Computed values

Compound; Case; Method; Remark; Result; experiment
P63/mmc Ti(10-10) on P-3m1 CaZn2As2(10-11); -; r2SCAN+rVV10; this method failed a lab check: work of separation; work of separation 2.16 J/m²; -
TiN(001)//In0.5Ga0.5As(001) interface, Si on Ga/In site; 1.44×10¹⁴ cm⁻²; HSE06 hybrid DFT; "a nearly equal site gives another shift; the Fermi level reaches a band edge; a coarse k-mesh; an idealized interface; the same calculation in r2SCAN failed its lab check on Si and Ge"; shift of the electron barrier (doped less clean) 0.02 eV; -
monolayer WSi2N4 on VN(100); -; r2SCAN+rVV10; -; "unrelaxed work of separation 0.437 J/m²; spacing 3.216 Å; work function of the contact 3.794 eV; change of vacuum level on adding the sheet -0.248 eV"; -
AlN/GaN heterojunction, coherently strained to (0001)-oriented AlN; -; HSE06+SOC; -; "electron barrier from the first layer into the second -1.416 eV; computed first layer's gap 5.636 eV; computed second layer's gap 3.325 eV"; the interface of AlN with GaN (zincblende): conduction band offset 1.4 eV (in size, at Gamma point)
Zn/AlGaSb2(001); -; r2SCAN with HSE06 band edges; "this method failed a lab check: a barrier's change between two contacts on one III–V crystal; this method failed a lab check: a barrier's change between two nitrides or other such compounds on Si or Ge"; "electron barrier 0.53 eV; hole barrier 0.32 eV"; -
crystalline Hf3YN4 on amorphous Al2O3; -; r2SCAN with HSE06 band edges; "a learned potential made the glass; doubtful"; hole barrier 2.876 eV; -
Ag(111) on CoSi2(110) (fluorite structure); -; r2SCAN+rVV10; -; "work of separation 2.35 J/m²; work of adhesion (at most twice the metal's surface energy) 2.35 J/m²; contact angle 26 degrees; spacing 2.21 Å"; -
VNi3 on Ga2AsSb(001); -; r2SCAN with HSE06 band edges; this method failed its lab check; "electron barrier 0.18 eV; hole barrier 0.23 eV"; -
Mg2Sn(111)/MnPS3(001) interface; -; r2SCAN+rVV10 with HSE06 band edges; -; "valence offset (film less substrate) 2.65 eV; conduction offset (film less substrate) -0.29 eV"; -
Ir in place of Ni at the interface of NiSi0.5Ge0.5(010) on Si0.5Ge0.5(001); 0.81×10¹⁴ per cm²; r2SCAN meta-GGA; "an idealized interface; this method failed its lab check"; segregation energy (from the interior of NiSi0.5Ge0.5) -0.33 eV; -
GaSb(110)/AlP(110) interface; -; r2SCAN+rVV10 with HSE06 band edges; -; "valence offset (film less substrate) 1.32 eV; conduction offset (film less substrate) -0.33 eV"; -
P-6m2 NbN(10-11) on I41/a BaMoO4(101); -; r2SCAN+rVV10; -; "shortest distance across 1.90 Å; interface dipole 2.40 eV"; -
PdTe2/BAs(110); -; r2SCAN with HSE06 band edges; this method failed its lab check; "electron barrier 1.41 eV; hole barrier 0.35 eV"; -
WSi2 on 3C-SiC(001); -; r2SCAN meta-GGA; -; interface energy 2.33 J/m²; -
PtSi3 on Al2O3; -; r2SCAN with HSE06 band edges; "a learned potential made the glass; doubtful"; hole barrier 4.245 eV; -
film of Pt(111) on SrCaGe(001); -; r2SCAN+rVV10 with HSE06 band edges; this method failed a lab check: a barrier's change between two metals on one substrate; "electron barrier 0.68 eV; hole barrier 0.17 eV"; -
TiN(001) deposited on CdF2(111); -; r2SCAN+rVV10 with HSE06 band edges; -; electron barrier 0.13 eV; -
germanium impurity on the gallium site at the ErAs(001)-on-GaAs(001) interface, arsenic-terminated; 1.56×10¹⁴ cm⁻²; r2SCAN meta-GGA; "the Fermi level reaches a band edge; a lone dopant may differ; an idealized interface; this method failed its lab check on Si and Ge"; shift of the electron barrier (doped less clean) -0.47 eV; -
Ni3Si/Si(111), with C segregated at the interface; -; r2SCAN with HSE06 band edges; this method failed its lab check; "electron barrier 0.60 eV; hole barrier 0.52 eV"; -
Zn(0001) contact to single-layer SnSe; -; r2SCAN+rVV10 with HSE06 band edges; this method failed a lab check: a barrier's change between two contacts, against spectra; "electron barrier 0.696 eV; hole barrier 0.849 eV"; -
Pm-3m ScRh3(100) on Fm-3m TiN(100); -; r2SCAN+rVV10; -; "work of separation 2.88 J/m²; shortest distance across 2.23 Å; contact potential 2.20 eV"; -
RhSi/Si(100); -; r2SCAN meta-GGA; -; interface energy 1.37 J/m²; -
Pa-3 SrN2O6(111) on P63/mmc MoTe2(0001); -; r2SCAN+rVV10; -; "work of separation 0.20 J/m²; shortest distance across 3.33 Å; interface dipole 0.04 eV"; -
crystalline NbZrN2 on HfO2, with 4.5 O/nm² at the interface; -; r2SCAN meta-GGA; "a learned potential made the glass; this method failed its lab check"; effective work function 4.584 eV; -
Y3Ge5/c-BN(001); -; r2SCAN meta-GGA; -; interface energy 3.68 J/m²; -
Ga0.5Al0.5N/Ga0.75Al0.25N heterojunction, coherently strained to (0001)-oriented AlN; -; HSE06+SOC; -; "electron barrier from the first layer into the second -0.312 eV; computed first layer's gap 4.367 eV; computed second layer's gap 3.856 eV"; -
Cr(110) deposited on polar orthorhombic hafnia-structured ZrO2(210); -; r2SCAN+rVV10 with HSE06 band edges; -; electron barrier 1.64 eV; -
substitutional Ru on the Ti site at the C49-TiSi2(010)/Si0.5Ge0.5(001) interface; 0.81×10¹⁴ cm⁻²; r2SCAN meta-GGA; "an idealized interface; this method failed its lab check"; "segregation energy (from the interior of C49-TiSi2) -1.79 eV; shift of the electron barrier (doped less clean) 0.02 eV"; -
TaSe2 contact to single-layer SnO; -; r2SCAN+rVV10; -; "unrelaxed work of separation 0.247 J/m²; spacing 3.535 Å; work function of the contact 5.613 eV; change of vacuum level on adding the sheet -0.415 eV"; -
Pm-3m ZrIr3(110) on I-42d CuGaS2(101); -; r2SCAN+rVV10; -; "shortest distance across 2.31 Å; interface dipole -0.56 eV"; -
W3Ni on amorphous Al2O3; -; r2SCAN with HSE06 band edges; "a learned potential made the glass; doubtful"; hole barrier 4.213 eV; -
Ti3AlN(110)/Ag2SiO3(001) junction; -; r2SCAN+rVV10; -; "shortest distance across 1.94 Å; interface dipole -0.32 eV"; -